First-principles data

DFT (PBE) run on Na2BaSnS4 (No. 70) finished: magnetic moment = 0.00 μB per atom
r2SCAN+rVV10 run on Tl4GdTe3 (No. 140) (remark: the magnetic order is undecided) finished: magnetic moment = 0.94 μB per atom
DFT (r2SCAN) run on MnV2O7 (No. 148) finished: magnetic moment = 0.00 μB per atom
r2SCAN+rVV10 run on Sb2O2S (No. 9) finished: magnetic moment = 0.00 μB per atom
r2SCAN+rVV10 run on NaNi2TeO6 (R3) finished: magnetic moment = 0.00 μB per atom
r2SCAN+rVV10 run on CsLaAuSb (R3m) finished: magnetic moment = 0.00 μB per atom
r2SCAN+rVV10 run on Ca2PI (R-3m) finished: magnetic moment = 0.00 μB per atom
r2SCAN+rVV10 run on Rb2Pb(OH)6 (R-3) finished: magnetic moment = 0.00 μB per atom
r2SCAN+U run on Cr4Sb3AsO16 (Fmmm) finished: magnetic moment = 0.00 μB per atom
DFT (r2SCAN) run on Sc3NiAl3Ge2 (No. 189) finished: magnetic moment = 0.00 μB per atom
DFT (r2SCAN) run on LaRhPb2 (No. 63) finished: magnetic moment = 0.00 μB per atom
DFT (r2SCAN) run on Zr2CuAl3 (No. 194) finished: magnetic moment = 0.23 μB per atom
DFT (r2SCAN) run on MnInAlS4 (No. 82) finished: magnetic moment = 0.00 μB per atom
r2SCAN+rVV10 run on Bi2O2S (P-3m1) finished: magnetic moment = 0.00 μB per atom
r2SCAN+rVV10 run on KCu3S3 (C2/m) finished: magnetic moment = 0.00 μB per atom
DFT (r2SCAN) run on U2CN (No. 166) finished: magnetic moment = 0.74 μB per atom